crystal  space group  system  method  remark  result
NbZrCrTe₄  Cm  -  DFT (r2SCAN)  -  D_calc 6.53 g/cc; energy above the lowest-energy combination of other phases 102 meV/atom; cohesive energy (E_coh) 4.14 eV atom⁻¹; D(EF) 0.10 per eV per atom
V5Si3  I4/mcm  -  DFT (r2SCAN)  -  net spin moment 0.00 Bohr magnetons per atom
YNiAl2  Cmcm  (170) surface, no spin  DFT (PBEsol)  -  specific surface energy 1.59 J/m²
Ta2Pd3Se8  Pbam  -  r2SCAN+rVV10  -  net spin moment 0.00 Bohr magnetons per atom
Rh3CuAl2  P4/mmm  -  DFT (r2SCAN)  −0.67 eV and −0.82 eV on other faces  H adsorption energy (r2SCAN) -0.55 eV
zinc-blende BePo  F-43m  -  DD-r2SCANH with spin-orbit coupling  -  minimum direct energy gap less the fundamental gap with the dielectric-dependent hybrid DD-r²SCANH 0.34 eV
zinc-blende BP  -  -  DFT (r2SCAN)  -  net spin moment 0.00 Bohr magnetons per atom
Mg16In7AlP8N32  Cm  -  r2SCANh  -  net spin moment 0.00 Bohr magnetons per atom
Sn3GeO8  Immm  interstitial Cl  the study of a defect (r2SCAN, against HSE06's band edges, with one trapped carrier's self-interaction removed)  -  defect formation energy at mid-gap under the most favorable growth conditions 6.23 eV; ΔEf of the interstitial (EF at mid-gap, μ of the pure element) 5.03 eV
InPd₂Th₂  P4/mbm  -  DFT (r2SCAN)  -  formation enthalpy -0.84 eV atom⁻¹
BeZnTe₂  I4̄2d  -  DFT (r2SCAN)  -  bulk modulus B 54 GPa
Ti₃Ba₃O₈  Cmcm  -  hybrid DFT (HSE06)  -  formation enthalpy -3.09 eV atom⁻¹